Computed values

With PBEsol, we obtain for polar orthorhombic (Pca21) HfO2 with Pr on 18.8% of the cation sites and compensating vacancies on 4.69% of the O sites (stress-free, one quasi-random Hf26Pr6O61 cell, single domain, axis 1 the long one and 3 along the polarization as counted from fluorite) (remark: not checked against measurements; the polar phase is strongly distorted) a stiffness matrix element C11 of 337 GPa, a stiffness matrix element C22 of 348 GPa, a stiffness matrix element C33 of 346 GPa, a stiffness matrix element C23 of 131 GPa, a stiffness matrix element C13 of 116 GPa and a stiffness matrix element C12 of 130 GPa.